Simulation summary

- amorphous GaZnO_x (Ga/Zn = 2/1), Ga atom (bonded to 4 O; 3.25 Å from the defect) at an O vacancy with two H 3.4 and 5.8 Å away (charge +2; as one H on metal and a hydroxyl; the missing O was bonded to 2 Ga and 1 Zn; the metals nearest to the vacant site are Ga at 1.7 Å, Ga at 2.0 Å, Zn at 2.2 Å, Ga at 3.3 Å and Zn at 3.4 Å): LAK on r2SCAN geometries (remark: such values missed their lab check; a learned potential made the glass; includes a lasting rearrangement of the glass) nuclear quadrupole coupling constant C_Q of ⁷¹Ga 4.7 MHz